Calculated properties

crystal	symmetry	system	theory	remark	result
CdZnSe2	Pmn21, No. 31	Pm replacing Cd (Pm_Cd)	r2SCAN+rVV10 with HSE06 band edges	4f levels left out	transition level above valence band (+1/0) 1.83 eV; transition level below conduction band (+1/0) 0.02 eV
Zn2Te3O8	C2/c, No. 15	Zn on the Te site (Zn_Te), site multiplicity 4, Wyckoff letter e, coordinates 0 0.87 0.25	HSE06 hybrid DFT	-	transition level above valence band (-1/-2) 1.51 eV; transition level below conduction band (-1/-2) 3.24 eV
Pb3GeO5	P21, No. 4	Tl replacing Pb (Tl_Pb), 2a position with (x, y, z) = (0.01, 0, 0.02)	DD-RSH-CAM	-	transition level above valence band (+1/0) 0.96 eV; transition level below conduction band (+1/0) 3.00 eV; transition level above valence band (0/-1) 1.30 eV; transition level below conduction band (0/-1) 2.65 eV
monoclinic HfO2	P21/c	Ca on Hf's site next to interstitial Cu	r2SCAN meta-GGA	-	transition level above valence band (+1/0) 0.80 eV; transition level above valence band (0/-1) 2.27 eV; transition level above valence band (-1/-3) 4.35 eV
SrCuScSe3	P21/m, No. 11	F replacing Se (F_Se), site multiplicity 2, Wyckoff letter e, coordinates 0.55 0.25 0.84	r2SCAN with HSE06 band edges	-	transition level above valence band (+1/0) 1.27 eV; transition level below conduction band (+1/0) 0.03 eV
Ga2TeSe2	I41md, No. 109	Te on the Ga site (Te_Ga)	HSE06 hybrid DFT	From another starting structure this defect rearranged the whole cell, so a lower form exists, its energies are upper limits, and its levels may be wrong	transition level above valence band (-1/-3) 1.90 eV; transition level below conduction band (-1/-3) 0.62 eV
Sr2Sb2O2Se3	C2/m, No. 12	N replacing O (N_O)	HSE06 hybrid DFT	By its imaginary polar vibration the perfect crystal would distort at 0 K, and these numbers are for the undistorted form	transition level above valence band (0/-1) 0.00 eV; transition level below conduction band (0/-1) 1.16 eV
CdZn4O5	I-4m2, No. 119	N replacing O (N_O), 4f position, fractional coordinates 0, 0.5, 0.06	r2SCAN with HSE06 band edges	-	transition level above valence band (0/-1) 1.64 eV; transition level below conduction band (0/-1) 0.25 eV
enstatite (MgSiO3)	-	Si on the Mg site (Si_Mg), Wyckoff 8c, x = 0.14, y = 0.12, z = 0.15	DD-RSH-CAM	further charges may be stable	transition level above valence band (+2/0) 6.43 eV; transition level below conduction band (+2/0) 2.78 eV
beta-SrAl2O4	P63, No. 173	F replacing O (F_O), Wyckoff 6c, x = 0.09, y = 0.37, z = 0.51	HSE06 hybrid DFT	-	transition level above valence band (+1/-1) 4.98 eV; transition level below conduction band (+1/-1) 0.85 eV
Sr2MgH6	P-3m1	H vacancy	r2SCAN with HSE06 band edges	-	transition level above valence band (+1/0) 2.56 eV; transition level below conduction band (+1/0) 1.16 eV; transition level above valence band (0/-1) 3.21 eV; transition level below conduction band (0/-1) 0.51 eV
Ga4SbAs3	P-43m	As on Ga's site	r2SCAN+rVV10 with HSE06 band edges	further charges may be stable	transition level above valence band (+2/+1) 0.10 eV; transition level below conduction band (+2/+1) 0.73 eV; transition level above valence band (+1/0) 0.44 eV; transition level below conduction band (+1/0) 0.38 eV
BaSrO2	R-3m, No. 166	H in an interstitial position (H_i)	DD-RSH-CAM	-	transition level above valence band (+1/-1) 4.29 eV; transition level below conduction band (+1/-1) 1.09 eV
Si	-	Si self-interstitial (Si_i)	HSE06 hybrid DFT	-	transition level above valence band (+2/0) 0.66 eV; transition level below conduction band (+2/0) 0.49 eV; transition level above valence band (0/-1) 1.10 eV; transition level below conduction band (0/-1) 0.04 eV
Ti2Ir2BiAs	Pm, No. 6	Si replacing As (Si_As), 1a position with (x, y, z) = (0.99, 0, 0.51)	r2SCAN with HSE06 band edges	-	transition level above valence band (0/-1) 0.01 eV; transition level below conduction band (0/-1) 1.23 eV
Ba3Zr2O7	I4/mmm, No. 139	Ba monovacancy (V_Ba), site multiplicity 4, Wyckoff letter e, coordinates 0 0 0.19	HSE06 hybrid DFT	-	transition level above valence band (-1/-2) 0.81 eV; transition level below conduction band (-1/-2) 3.87 eV